atomic H on MeCp/Rh(111) (1.9 MeCp per nm²), surface cell area 1.57 nm² | r2SCAN+rVV10//rev-vdW-DF2 (remark: the same calculation in rev-vdW-DF2 missed its lab check on clean surfaces; the slab's lower magnetic state isn't used) | energy of formation from H2(g): -0.60 eV